a-La0.51Al0.34Zr0.15Ox / r²SCAN+rVV10 (remark: a learned potential made the glass) / density: 5.336 g/cm³ / Young's modulus: 100 GPa / mean coordination of the cations: 5.91 / mean bond length: 2.263 Å / formation energy: -3.58 eV/atom
a-In–Ge–Se (7 at.% In, 15 at.% Ge and 78 at.% Se) / r²SCAN with HSE06's shift (remark: a learned potential made the glass) / refractive index at 1550 nm: 2.636
amorphous indium tin zinc oxide (In0.45Sn0.35Zn0.2O1.575) / r²SCAN with HSE06's shift (remark: a learned potential made the glass) / refractive index at 633 nm: 2.106
a-Zn0.51Si0.2Sn0.17Ga0.12Ox / r2SCAN (remark: a learned potential made the glass) / static dielectric constant: 10.9
a-Ge–Te–S (40 at.% Ge, 6 at.% Te and 54 at.% S) / r²SCAN+rVV10 (remark: a learned potential made the glass) / density: 3.401 g/cm³ / Young's modulus: 24.4 GPa / mean coordination: 2.76 / mean bond length: 2.310 Å / formation energy: -0.212 eV/atom
a-As–Te–Se–S (19 at.% As, 35 at.% Te, 41 at.% Se and 5 at.% S) / r2SCAN (remark: a learned potential made the glass) / static dielectric constant: 19.0
a-Sb–Te–Se (40 at.% Sb, 12 at.% Te and 48 at.% Se) / r²SCAN+rVV10 (remark: a learned potential made the glass) / density: 5.347 g/cm³ / Young's modulus: 19.5 GPa / mean coordination: 2.61 / mean bond length: 2.704 Å / formation energy: -0.157 eV/atom
a-As–Te (18 at.% As and 82 at.% Te) / HSE06 (remark: a learned potential made the glass) / calculated gap without tail states: 1.16 eV
a-Si0.52P0.26Mg0.22Ox / r2SCAN (remark: a learned potential made the glass) / static dielectric constant: 4.79
a-SiYOx (Si:Y = 82:18) / r²SCAN with HSE06's shift (remark: a learned potential made the glass) / calculated Tauc gap: 6.72 eV / refractive index at 633 nm: 1.563
amorphous zinc gallium indium oxide (Zn0.54Ga0.23In0.23O1.23) / r²SCAN+rVV10 (remark: a learned potential made the glass) / density: 5.744 g/cm³ / Young's modulus: 92.0 GPa / mean coordination of the cations: 4.53 / mean bond length: 2.008 Å / formation energy: -1.70 eV/atom
a-Al-Zr-Si-O-N (cation ratio Al:Zr:Si = 70:24:6, N/(N+O) = 0.5) / r2SCAN (remark: a learned potential made the glass) / static dielectric constant: 14.4
a-Si-La-O-N (cation ratio Si:La = 89:11, N/(N+O) = 0.87) / r2SCAN (remark: a learned potential made the glass) / static dielectric constant: 10.8
a-Y-Si-Zr-O-N (cation ratio Y:Si:Zr = 47:39:14, N/(N+O) = 0.05) / r²SCAN+rVV10 (remark: a learned potential made the glass) / density: 4.245 g/cm³ / Young's modulus: 97.0 GPa / mean coordination of the cations: 5.50 / mean bond length: 2.097 Å / formation energy: -3.39 eV/atom
a-In0.33Ga0.29Zn0.21Sn0.17Ox / r²SCAN+rVV10 (remark: a learned potential made the glass) / density: 6.160 g/cm³ / Young's modulus: 108 GPa / mean coordination of the cations: 5.15 / mean bond length: 2.044 Å / formation energy: -1.80 eV/atom
a-Si-La-Al-O-N (cation ratio Si:La:Al = 61:34:5, N/(N+O) = 0.56) / r2SCAN (remark: a learned potential made the glass) / static dielectric constant: 14.2
a-Hf-Y-O-N (cation ratio Hf:Y = 53:47, N/(N+O) = 0.22) / r2SCAN (remark: a learned potential made the glass) / static dielectric constant: 21.1
a-Si-B-O-N (cation ratio Si:B = 78:22, N/(N+O) = 0.39) / r2SCAN (remark: a learned potential made the glass) / static dielectric constant: 5.09
amorphous Si40Al31Hf29 oxynitride with 13% N / r2SCAN (remark: a learned potential made the glass) / static dielectric constant: 9.78
amorphous Si59Al30Zr11 oxynitride with 34% N / r²SCAN with HSE06's shift (remark: a learned potential made the glass) / calculated Tauc gap: 4.03 eV / refractive index at 633 nm: 1.823
Ni–Co–Hf metallic glass (60 at.% Ni, 24 at.% Co and 16 at.% Hf) / r2SCAN (remark: a learned potential made the glass) / density: 10.59 g/cm³ / mean coordination: 12.2 / mean bond length: 2.574 Å / formation energy: -0.145 eV/atom
a-Ge–Te–Se (48 at.% Ge, 29 at.% Te and 23 at.% Se) / r²SCAN with HSE06's shift (remark: a learned potential made the glass; this method failed a lab check: Tauc gap, between like materials) / calculated Tauc gap: 0.589 eV
a-Ga0.5Hf0.31Al0.19Ox / r²SCAN with HSE06's shift (remark: a learned potential made the glass) / calculated Tauc gap: 4.63 eV / refractive index at 633 nm: 1.905
amorphous titanium tellurium oxide (Ti/(Ti+Te) = 0.49) / r²SCAN+rVV10 (remark: a learned potential made the glass) / density: 4.745 g/cm³ / Young's modulus: 64.3 GPa / mean coordination of the cations: 4.64 / mean bond length: 1.934 Å / formation energy: -2.17 eV/atom